DFT results

| crystal | symmetry | case | method | remark | result |
|---|---|---|---|---|---|
| PbCdSn2Te4 | Pmmm | - | PET-OMat-S (machine-learned potential) | - | Debye temperature ΘD from the average sound velocity 174.9 K |
| RuIr6Ga | P4/mmm | neutral boron at an interstitial site, 32-atom cell, μi = μi(pure element) | MS1 | doubtful: it includes the strain energy of another functional's geometry | formation energy E_f 0.43 eV |
| La3FeAl3Si2 | P31m | arsenic atom occupying a silicon lattice site, 1 in every 6 substituted | r2SCAN | - | a 7.188 angstrom; unit-cell parameter c 4.380 angstrom; average nearest-neighbor distance at the 9-coordinate dopant site 3.070 angstrom; ΔV/V (per-atom volumes) 0.528 % |
| CsPbTlCl6(11-20) slab | P312 | film thickness 3.6 Å | HSE06 | - | specific surface energy 0.09 J m-2 |
| Bi3SbO6 | Pc | - | PBEsol | - | directional harmonic mean hole mass ⟨1/mh*⟩⁻¹ 1.559 m_0; mixing energy relative to Bi2O3 and Sb2O3 in the P21/c structure -0.535 meV per atom |
| WCl3Br | C2/m | tellurium atom occupying a bromine lattice site, 1 in every 6 substituted | rVV10 | doubtful | total magnetic moment per cell 0.169 μ_B; highest spin moment of any atom 0.018 μ_B |
| MnPdP | P31m | neutral P vacancy (3-fold site), 27-atom cell | r2SCAN | - | average outward displacement of the defect's nearest neighbors -0.160 angstrom; maximum host-atom displacement 0.330 angstrom |
| La2SbSe(11-20) slab | R-3m | film thickness 8.9 Å | vdW-DF-cx | doubtful: it includes the strain energy of another functional's geometry | specific surface energy 1.13 J m-2 |